Calculated properties

## Na$_{3}$Dy$_{5}$Cl$_{18}$ [P3, trigonal]
r2SCAN+rVV10 results
remark: 4f moments left out
magnetic moment: 0.00 μB/atom